Calculations on AgPd8Ge2 [#71] with r2SCAN yield a CIELAB lightness L* of 83, a CIELAB a* of 2, a yellowness (b*) of 5 and a chroma C* of 5.